Computed values

W native oxide, modeled as a-WO$_3$ with 4.1 OH/nm², H2O adsorbed on a full inhibitor layer of ethanol (bound by EtOH + OH* → C2H5O* + H2O; 3.4 per nm²), 1.46 nm² cell by transition-state theory on ωB97M-V//r2SCAN+rVV10 (remark: r2SCAN+rVV10 missed its lab check on layers' densities and losses; one patch of a glass that a learned potential made) => Arrhenius E$_a$ for molecular desorption at 250 °C 0.40 eV, lg(k$_{des}$/s⁻¹), molecular desorption, T = 150 °C 11.6, lg(k$_{des}$/s⁻¹), molecular desorption, T = 250 °C 12.6
clean NiAl(110), tetrakis(tert-butoxo)hafnium adsorbed, 0.92 nm² cell by transition-state theory on r2SCAN+rVV10 (remark: not checked against measurements; crowded by its periodic images) => Arrhenius E$_a$ for molecular desorption at 250 °C 1.87 eV, log10 A (s⁻¹), molecular desorption, 250 °C 24.2, lg(k$_{des}$/s⁻¹), molecular desorption, T = 150 °C 1.9, lg(k$_{des}$/s⁻¹), molecular desorption, T = 250 °C 6.2, lg(k$_{des}$/s⁻¹), molecular desorption, T = 350 °C 9.0, lg(k$_{des}$/s⁻¹), molecular desorption, T = 450 °C 11.1
tungsten (110) surface with an ordered (2×1) oxygen adlayer in three-fold hollows at half-monolayer coverage, HfCl4 adsorbed on a full inhibitor layer of butanethiol (bound by BuSH → C4H9S* + ½ H2; 5.3 per nm²), less one molecule per cell,, 1.70 nm² cell by transition-state theory on optB88-vdW//r2SCAN+rVV10 (remark: not checked against measurements; the adsorbed precursor has a lower state, perhaps behind a barrier; the reference layer relaxed to a lower form; with estimated vibrations) => Arrhenius E$_a$ for molecular desorption at 250 °C 0.55 eV, lg(k$_{des}$/s⁻¹), molecular desorption, T = 150 °C 9.9, lg(k$_{des}$/s⁻¹), molecular desorption, T = 250 °C 11.2, lg(k$_{des}$/s⁻¹), molecular desorption, T = 350 °C 12.0
H-terminated Ge(100)-(2×1), one H per surface dimer atom, Si2H6 adsorbed, 1.28 nm² cell by transition-state theory on optB88-vdW//r2SCAN+rVV10 (remark: not checked against measurements) => Arrhenius E$_a$ for molecular desorption at 250 °C 0.35 eV, lg(k$_{des}$/s⁻¹), molecular desorption, T = 150 °C 11.3, lg(k$_{des}$/s⁻¹), molecular desorption, T = 250 °C 12.1, lg(k$_{des}$/s⁻¹), molecular desorption, T = 350 °C 12.7, lg(k$_{des}$/s⁻¹), molecular desorption, T = 450 °C 13.0
amorphous Al2O3 with 7.2 OH per nm², diethylzinc adsorbed on a full inhibitor layer of (dimethylamino)trimethylsilane (bound by SiMe3(NMe2) + H* → SiC3H9* + C2H7N; 2.7 per nm²), less one molecule per cell,, 1.11 nm² cell by transition-state theory on HSE06-D3(BJ)//r2SCAN+rVV10 (remark: not checked against measurements; one patch of a glass that a learned potential made; the slab has a lower form; with estimated vibrations) => Arrhenius E$_a$ for molecular desorption at 250 °C 1.25 eV, lg(k$_{des}$/s⁻¹), molecular desorption, T = 150 °C 3.8, lg(k$_{des}$/s⁻¹), molecular desorption, T = 250 °C 6.7, lg(k$_{des}$/s⁻¹), molecular desorption, T = 350 °C 8.6
amorphous SiO$_2$ film surface with an areal OH density of 4.1/nm², bis(ethylcyclopentadienyl)ruthenium adsorbed on a full inhibitor layer of (tert-butyl)(dimethylamino)dimethylsilane (bound by SiMe2(tBu)(NMe2) + H* → SiC6H15* + C2H7N; 2.1 per nm²), 1.45 nm² cell by transition-state theory on ωB97M-V//r2SCAN+rVV10 (remark: not checked against measurements; one patch of a glass that a learned potential made; the slab has a lower form; with estimated vibrations) => Arrhenius E$_a$ for molecular desorption at 250 °C 0.83 eV, lg(k$_{des}$/s⁻¹), molecular desorption, T = 150 °C 8.3, lg(k$_{des}$/s⁻¹), molecular desorption, T = 250 °C 10.2, lg(k$_{des}$/s⁻¹), molecular desorption, T = 350 °C 11.5
amorphous HfO$_2$ film surface with an areal OH density of 6.7/nm², trimethylgallium adsorbed on a full inhibitor layer of butanethiol (bound by BuSH + OH* → C4H9S* + H2O; 3.3 per nm²), less one molecule per cell,, 1.19 nm² cell by transition-state theory on ωB97M-V//r2SCAN+rVV10 (remark: not checked against measurements; one patch of a glass that a learned potential made; with estimated vibrations) => Arrhenius E$_a$ for molecular desorption at 250 °C 1.02 eV, lg(k$_{des}$/s⁻¹), molecular desorption, T = 150 °C 6.9, lg(k$_{des}$/s⁻¹), molecular desorption, T = 250 °C 9.3, lg(k$_{des}$/s⁻¹), molecular desorption, T = 350 °C 10.8
amorphous MoO$_3$ with 4.1 OH/nm² (model of the native oxide on Mo), tricarbonyl(trimethylenemethane)ruthenium adsorbed on a full inhibitor layer of butanethiol (bound by BuSH + OH* → C4H9S* + H2O; 4.1 per nm²), 1.46 nm² cell by transition-state theory on optB88-vdW//r2SCAN+rVV10 (remark: not checked against measurements; one patch of a glass that a learned potential made; with estimated vibrations) => Arrhenius E$_a$ for molecular desorption at 250 °C 0.87 eV, lg(k$_{des}$/s⁻¹), molecular desorption, T = 150 °C 7.2, lg(k$_{des}$/s⁻¹), molecular desorption, T = 250 °C 9.2, lg(k$_{des}$/s⁻¹), molecular desorption, T = 350 °C 10.5
clean distorted cubic-phase TaN(100), MoCl5 adsorbed on a full inhibitor layer of pyridine (bound by pyridine → C5H4N* + ½ H2; 5.2 per nm²), 1.54 nm² cell by transition-state theory on rev-vdW-DF2//r2SCAN+rVV10 (remark: not checked against measurements; each molecule is taken to wait as the bound ion; the adsorbed precursor is ionized, so this holds only at about one per cell; the ideal slab's distortion is peculiar to this cell; the reference layer relaxed to a lower form; with estimated vibrations) => Arrhenius E$_a$ for molecular desorption at 400 °C 1.90 eV, lg(k$_{des}$/s⁻¹), molecular desorption, T = 250 °C -1.5, lg(k$_{des}$/s⁻¹), molecular desorption, T = 400 °C 2.6, lg(k$_{des}$/s⁻¹), molecular desorption, T = 550 °C 5.2
clean TiN(100), RuO4 adsorbed on a full inhibitor layer of 1-hexyne (bound by BuCCH → C6H9* + ½ H2; 5.6 per nm²), less one molecule per cell,, 1.78 nm² cell by transition-state theory on r2SCAN+rVV10 (remark: not checked against measurements; its electronic state is in doubt; the adsorbed precursor is ionized, so this holds only at about one per cell; with estimated vibrations) => Arrhenius E$_a$ for molecular desorption at 250 °C 0.91 eV, log10 A (s⁻¹), molecular desorption, 250 °C 15.4, lg(k$_{des}$/s⁻¹), molecular desorption, T = 150 °C 4.5, lg(k$_{des}$/s⁻¹), molecular desorption, T = 250 °C 6.6, lg(k$_{des}$/s⁻¹), molecular desorption, T = 350 °C 8.0
adsorbate-free (111) surface of CoSi$_2$ whose outermost trilayer is Si-Co-Si, MoCl5 adsorbed on a full inhibitor layer of (dimethylamino)trimethylsilane (bound by SiMe3(NMe2) → SiC5H14N* + H*; 2.7 per nm²), 1.10 nm² cell by transition-state theory on r2SCAN+rVV10 (remark: not checked against measurements; the adsorbed precursor is ionized, so this holds only at about one per cell; with estimated vibrations) => Arrhenius E$_a$ for molecular desorption at 400 °C 0.99 eV, log10 A (s⁻¹), molecular desorption, 400 °C 16.8, lg(k$_{des}$/s⁻¹), molecular desorption, T = 250 °C 7.3, lg(k$_{des}$/s⁻¹), molecular desorption, T = 400 °C 9.4, lg(k$_{des}$/s⁻¹), molecular desorption, T = 550 °C 10.8
(0001)-oriented 4H-SiC whose topmost Si atoms each carry one OH, bis(cyclopentadienyl)ruthenium adsorbed, 0.98 nm² cell by transition-state theory on HSE06-D3(BJ)//r2SCAN+rVV10 (remark: not checked against measurements; on the hexagonally stacked one of this polytype's two terraces) => Arrhenius E$_a$ for molecular desorption at 250 °C 0.48 eV, lg(k$_{des}$/s⁻¹), molecular desorption, T = 150 °C 10.5, lg(k$_{des}$/s⁻¹), molecular desorption, T = 250 °C 11.6, lg(k$_{des}$/s⁻¹), molecular desorption, T = 350 °C 12.4, lg(k$_{des}$/s⁻¹), molecular desorption, T = 450 °C 12.9
AlN(0001), with NH2 on three in four of the top Al atoms and NH3 on the rest, carrying the product of N-H* + Ru(EtCp)(NC4H4) → N-Ru(EtCp)* + pyrrole, H2 adsorbed, 1.00 nm² cell by transition-state theory on optB88-vdW//r2SCAN+rVV10 (remark: not checked against measurements; the polar slab has an unscreened field; the precursor's own reaction is doubtful) => Arrhenius E$_a$ for molecular desorption at 250 °C 0.02 eV, lg(k$_{des}$/s⁻¹), molecular desorption, T = 150 °C 12.3, lg(k$_{des}$/s⁻¹), molecular desorption, T = 250 °C 12.4, lg(k$_{des}$/s⁻¹), molecular desorption, T = 350 °C 12.4, lg(k$_{des}$/s⁻¹), molecular desorption, T = 450 °C 12.4
a-Si$_3$N$_4$ slab terminated by NH$_2$ (4.3 nm⁻²) and NH (4.3 nm⁻²), HfCl4 adsorbed on a full inhibitor layer of (3-aminopropyl)triethoxysilane (bound by APTES → SiC9H22NO3* + H*; 1.7 per nm²), 1.16 nm² cell by transition-state theory on ωB97M-V//r2SCAN+rVV10 (remark: not checked against measurements; one patch of a glass that a learned potential made; the reference layer relaxed to a lower form; the slab has a lower form; with estimated vibrations) => Arrhenius E$_a$ for molecular desorption at 250 °C 1.94 eV, lg(k$_{des}$/s⁻¹), molecular desorption, T = 150 °C -6.0, lg(k$_{des}$/s⁻¹), molecular desorption, T = 250 °C -1.5, lg(k$_{des}$/s⁻¹), molecular desorption, T = 350 °C 1.4
clean Cu(100) surface, MoCl5 adsorbed on a full inhibitor layer of aniline (bound by aniline → C6H6N* + ½ H2; 3.9 per nm²), 1.01 nm² cell by transition-state theory on optB88-vdW//r2SCAN+rVV10 (remark: not checked against measurements; it binds more strongly between the inhibitors; rates may be too high at low temperature; the adsorbed precursor is ionized, so this holds only at about one per cell; with estimated vibrations) => Arrhenius E$_a$ for molecular desorption at 400 °C 1.11 eV, lg(k$_{des}$/s⁻¹), molecular desorption, T = 250 °C 6.2, lg(k$_{des}$/s⁻¹), molecular desorption, T = 400 °C 8.6, lg(k$_{des}$/s⁻¹), molecular desorption, T = 550 °C 10.1
hexagonal-phase La$_2$O$_3$(0001) hydroxylated to 10.0 OH groups/nm², tricarbonyl(2,3-dimethylbutadiene)ruthenium adsorbed, 1.20 nm² cell by transition-state theory on ωB97M-V//r2SCAN+rVV10 (remark: not checked against measurements; the slab has a lower form; the surface has many forms, and lower ones may exist) => Arrhenius E$_a$ for molecular desorption at 250 °C 0.76 eV, lg(k$_{des}$/s⁻¹), molecular desorption, T = 150 °C 8.9, lg(k$_{des}$/s⁻¹), molecular desorption, T = 250 °C 10.7, lg(k$_{des}$/s⁻¹), molecular desorption, T = 350 °C 11.8, lg(k$_{des}$/s⁻¹), molecular desorption, T = 450 °C 12.6
amorphous Si$_2$N$_2$O (1.7 NH$_2$/nm², 3.4 OH/nm², 3.4 NH/nm²), (1-ethyl-1,4-cyclohexadiene)(ethylbenzene)ruthenium adsorbed, 1.18 nm² cell by transition-state theory on optB88-vdW//r2SCAN+rVV10 (remark: not checked against measurements; one patch of a glass that a learned potential made; the slab has a lower form) => Arrhenius E$_a$ for molecular desorption at 250 °C 1.06 eV, lg(k$_{des}$/s⁻¹), molecular desorption, T = 150 °C 5.6, lg(k$_{des}$/s⁻¹), molecular desorption, T = 250 °C 8.1, lg(k$_{des}$/s⁻¹), molecular desorption, T = 350 °C 9.7, lg(k$_{des}$/s⁻¹), molecular desorption, T = 450 °C 10.8
bare Ru(0001), HfCl4 adsorbed on a full inhibitor layer of acetone (bound by acetone → C3H5O* + ½ H2; 4.4 per nm²), 1.57 nm² cell by transition-state theory on r2SCAN+rVV10 (remark: not checked against measurements; it binds more strongly between the inhibitors; rates may be too high at low temperature; the inhibitors move aside, over an unknown barrier; with estimated vibrations) => Arrhenius E$_a$ for molecular desorption at 250 °C 0.64 eV, log10 A (s⁻¹), molecular desorption, 250 °C 17.6, lg(k$_{des}$/s⁻¹), molecular desorption, T = 150 °C 10.0, lg(k$_{des}$/s⁻¹), molecular desorption, T = 250 °C 11.4, lg(k$_{des}$/s⁻¹), molecular desorption, T = 350 °C 12.4
OH-terminated wurtzite ZnO(0001) with a bridging hydroxyl density of 5.6 nm⁻², MoO2Cl2 adsorbed on a full inhibitor layer of (dimethylamino)trimethylsilane (bound by SiMe3(NMe2) + H* → SiC3H9* + C2H7N; 2.8 per nm²), less one molecule per cell,, 1.44 nm² cell by transition-state theory on optB88-vdW//r2SCAN+rVV10 (remark: not checked against measurements; the polar slab has an unscreened field; with estimated vibrations) => Arrhenius E$_a$ for molecular desorption at 400 °C 2.16 eV, lg(k$_{des}$/s⁻¹), molecular desorption, T = 250 °C -2.3, lg(k$_{des}$/s⁻¹), molecular desorption, T = 400 °C 2.4, lg(k$_{des}$/s⁻¹), molecular desorption, T = 550 °C 5.3
wurtzite-type CoO(0001) surface with a bridging OH coverage of 5.7 nm⁻² (model of the native oxide of Co), bis(ethylcyclopentadienyl)ruthenium adsorbed on a full inhibitor layer of (dimethylamino)trimethylsilane (bound by SiMe3(NMe2) + H* → SiC3H9* + C2H7N; 2.8 per nm²), less one molecule per cell,, 1.40 nm² cell by transition-state theory on rev-vdW-DF2//r2SCAN+rVV10 (remark: not checked against measurements; this method nearly closes the oxide's gap; with estimated vibrations) => Arrhenius E$_a$ for molecular desorption at 250 °C 0.72 eV, lg(k$_{des}$/s⁻¹), molecular desorption, T = 150 °C 9.6, lg(k$_{des}$/s⁻¹), molecular desorption, T = 250 °C 11.3, lg(k$_{des}$/s⁻¹), molecular desorption, T = 350 °C 12.4
clean Co(0001) surface, tricarbonyl(cycloheptatriene)molybdenum adsorbed, 0.84 nm² cell by transition-state theory on r2SCAN+rVV10 => Arrhenius E$_a$ for molecular desorption at 250 °C 2.87 eV, log10 A (s⁻¹), molecular desorption, 250 °C 20.7, lg(k$_{des}$/s⁻¹), molecular desorption, T = 150 °C -13.6, lg(k$_{des}$/s⁻¹), molecular desorption, T = 250 °C -7.0, lg(k$_{des}$/s⁻¹), molecular desorption, T = 350 °C -2.6, lg(k$_{des}$/s⁻¹), molecular desorption, T = 450 °C 0.6
bare Pt(111), MoCl5 adsorbed on a full inhibitor layer of pyridine (bound by pyridine → C5H4N* + ½ H2; 4.2 per nm²), 1.67 nm² cell by transition-state theory on rev-vdW-DF2//r2SCAN+rVV10 (remark: not checked against measurements; each molecule is taken to wait as the bound ion; the adsorbed precursor is ionized, so this holds only at about one per cell; with estimated vibrations) => Arrhenius E$_a$ for molecular desorption at 400 °C 1.71 eV, lg(k$_{des}$/s⁻¹), molecular desorption, T = 250 °C 0.4, lg(k$_{des}$/s⁻¹), molecular desorption, T = 400 °C 4.1, lg(k$_{des}$/s⁻¹), molecular desorption, T = 550 °C 6.4
clean TiC(100), tricarbonyl(2,3-dimethylbutadiene)ruthenium adsorbed, 1.21 nm² cell by transition-state theory on optB88-vdW//r2SCAN+rVV10 (remark: not checked against measurements) => Arrhenius E$_a$ for molecular desorption at 250 °C 1.73 eV, lg(k$_{des}$/s⁻¹), molecular desorption, T = 150 °C 0.7, lg(k$_{des}$/s⁻¹), molecular desorption, T = 250 °C 4.7, lg(k$_{des}$/s⁻¹), molecular desorption, T = 350 °C 7.4, lg(k$_{des}$/s⁻¹), molecular desorption, T = 450 °C 9.3
Si(100)(2×1) saturated with one OH/H pair per dimer (all OH on one side of the row), tricarbonyl(trimethylenemethane)ruthenium adsorbed on a full inhibitor layer of (dimethylamino)trimethylsilane (bound by SiMe3(NMe2) + H* → SiC3H9* + C2H7N; 3.4 per nm²), less one molecule per cell,, 1.18 nm² cell by transition-state theory on rev-vdW-DF2//r2SCAN+rVV10 (remark: not checked against measurements; with estimated vibrations) => Arrhenius E$_a$ for molecular desorption at 250 °C 0.58 eV, lg(k$_{des}$/s⁻¹), molecular desorption, T = 150 °C 10.6, lg(k$_{des}$/s⁻¹), molecular desorption, T = 250 °C 11.9, lg(k$_{des}$/s⁻¹), molecular desorption, T = 350 °C 12.8